Simulation summary

HgMgS<sub>2</sub> [No. 115], -1% uniaxial strain parallel to [001] by MS2 → volume per atom 24.2 Å3/atom